First-principles data

* Tm(0001)/MgO(100): r2SCAN+rVV10 (remark: this method failed a lab check: work of separation) ideal work of separation (W_sep) 1.04 J/m2
* SrS(100)/FeAs2(010), coincidence cell 2: r2SCAN+rVV10 ideal work of separation (W_sep) 0.415 J/m2, shortest distance across the interface 3.04 Å, dipole potential step across the interface -0.910 eV
* BaMoO3(100)/Ge(100), coincidence cell 3: r2SCAN+rVV10 (remark: this method failed a lab check: work of separation) ideal work of separation (W_sep) 1.30 J/m2
* P6/mmm FeSn(0001) on P-3m1 MgBr2(0001): r2SCAN+rVV10 (remark: this method failed a lab check: work of separation) ideal work of separation (W_sep) 0.238 J/m2
* Na2O(111)/SrGd2O4(001): r2SCAN+rVV10 ideal work of separation (W_sep) 0.572 J/m2, shortest distance across the interface 2.31 Å, dipole potential step across the interface -1.65 eV
* Fm-3m ZrB12(100) on Fm-3m Cu(100), fit 3: r2SCAN+rVV10 ideal work of separation (W_sep) 3.60 J/m2, shortest distance across the interface 2.12 Å, contact potential difference Φ(ZrB12) − Φ(Cu) 0.143 eV
* Rb2S(111)/Rb2Se(111): r2SCAN+rVV10 ideal work of separation (W_sep) 0.460 J/m2, shortest distance across the interface 3.31 Å, dipole potential step across the interface 0.0456 eV
* TaC(100)/CaO(100): r2SCAN+rVV10 (remark: this method failed a lab check: work of separation) ideal work of separation (W_sep) 0.801 J/m2
* KAlF4(001)/ScNbO4(110), coincidence cell 2: r2SCAN+rVV10 ideal work of separation (W_sep) 0.390 J/m2, shortest distance across the interface 2.33 Å, dipole potential step across the interface -2.29 eV
* MoP(0001)/MgCl2(0001), coincidence cell 2: r2SCAN+rVV10 (remark: this method failed a lab check: work of separation) ideal work of separation (W_sep) 0.362 J/m2
* Ca2Si(001)/NaH(100): r2SCAN+rVV10 ideal work of separation (W_sep) 0.448 J/m2, shortest distance across the interface 2.34 Å, dipole potential step across the interface 1.07 eV
* LiI(110)/Ba4Ta2O9(10-10): r2SCAN+rVV10 ideal work of separation (W_sep) 0.706 J/m2, shortest distance across the interface 1.85 Å, dipole potential step across the interface 2.95 eV
* SrO2(001)/GaAs(100): r2SCAN+rVV10 ideal work of separation (W_sep) 0.903 J/m2, shortest distance across the interface 1.82 Å, dipole potential step across the interface -1.34 eV
* Ti2AlN(0001)/MgO(100), coincidence cell 2: r2SCAN+rVV10 (remark: this method failed a lab check: work of separation) ideal work of separation (W_sep) 0.855 J/m2
* perovskite CaSnO3(100)/SrNb2O6(010): r2SCAN+rVV10 ideal work of separation (W_sep) 2.16 J/m2, shortest distance across the interface 1.90 Å, dipole potential step across the interface 0.706 eV
* Fm-3m AgBr(100) on Pm-3m BaZrO3(100): r2SCAN+rVV10 ideal work of separation (W_sep) 0.912 J/m2, shortest distance across the interface 2.78 Å, dipole potential step across the interface 1.70 eV
* SnO2(110)/cubic LaAlO3(110), coincidence cell 2: r2SCAN+rVV10 ideal work of separation (W_sep) 1.30 J/m2, shortest distance across the interface 1.87 Å, dipole potential step across the interface 2.10 eV
* CaO(100)/Cd2GeAs4(001): r2SCAN+rVV10 ideal work of separation (W_sep) 0.329 J/m2, shortest distance across the interface 3.08 Å, dipole potential step across the interface -0.382 eV
* tetragonal ZrO2(100)/GaGeTe(0001), coincidence cell 2: r2SCAN+rVV10 ideal work of separation (W_sep) 0.472 J/m2, shortest distance across the interface 3.24 Å, dipole potential step across the interface 0.270 eV
* Au(110)/perovskite CaSnO3(001): r2SCAN+rVV10 (remark: this method failed a lab check: work of separation) ideal work of separation (W_sep) 1.18 J/m2
* TlI(001)/NaI(110): r2SCAN+rVV10 ideal work of separation (W_sep) 0.462 J/m2, shortest distance across the interface 3.06 Å, dipole potential step across the interface 0.255 eV
* SnO2(110)/BaS3(100), coincidence cell 2: r2SCAN+rVV10 ideal work of separation (W_sep) 1.45 J/m2, shortest distance across the interface 2.51 Å, dipole potential step across the interface 1.20 eV
* rhombohedral Al2O3(01-12)/AlN(10-10): r2SCAN+rVV10 ideal work of separation (W_sep) 1.60 J/m2, shortest distance across the interface 1.85 Å, dipole potential step across the interface -0.115 eV
* NaBr(110)/ScNiSb(110), coincidence cell 3: r2SCAN+rVV10 ideal work of separation (W_sep) 1.11 J/m2, shortest distance across the interface 2.63 Å, dipole potential step across the interface -1.60 eV
* CaF2(110)/LiBr(110), coincidence cell 2: r2SCAN+rVV10 ideal work of separation (W_sep) 0.791 J/m2, shortest distance across the interface 1.90 Å, dipole potential step across the interface -3.16 eV
* IrO2(100)/TiSi(001): r2SCAN+rVV10 ideal work of separation (W_sep) 3.90 J/m2, shortest distance across the interface 1.70 Å, contact potential difference Φ(IrO2) − Φ(TiSi) 2.31 eV
* film of Ni(001) on YPO4(100) (zircon structure): r2SCAN+rVV10 (remark: this method failed a lab check: a work of adhesion's change between two substrates) separation work 0.900 J/m2, W_adh (upper limit 2 × metal surface energy) 0.898 J/m2, θ_c 134 °
* Al(111)/Si(111): r2SCAN+rVV10 (remark: this method failed a lab check: work of separation) ideal work of separation (W_sep) 2.12 J/m2
* PrOBr(001)/BiOBr(001): r2SCAN+rVV10 ideal work of separation (W_sep) 0.328 J/m2, shortest distance across the interface 3.72 Å, dipole potential step across the interface 0.115 eV
* Pd3Te2(110)/AlN(10-10): r2SCAN+rVV10 (remark: this method failed a lab check: work of separation) ideal work of separation (W_sep) 1.55 J/m2
* NiAl(110)/Hf(0001), coincidence cell 2: r2SCAN+rVV10 ideal work of separation (W_sep) 3.88 J/m2, shortest distance across the interface 2.52 Å, contact potential difference Φ(NiAl) − Φ(Hf) 0.218 eV
* LaZn(110)/Cs2O(0001): r2SCAN+rVV10 (remark: this method failed a lab check: work of separation) ideal work of separation (W_sep) 0.318 J/m2